First-principles data

According to r²SCAN on HSE06 geometries, Cr on Ga's site in wurtzite GaN (space group P63mc) (charge 0, spin 3/2, about C1 symmetry, nucleus: Ga with 4 N at 1.94 to 1.96 Å, 3.16 Å from the atom with the most spin) (remark: the isotropic part lacks core polarization; in a test radical the isotropic part was over 25% off the all-electron value) has an isotropic ⁶⁹Ga hyperfine coupling a of 22.7 MHz and an axial ⁶⁹Ga hyperfine coupling b (A∥ = a + 2b) of 1.09 MHz.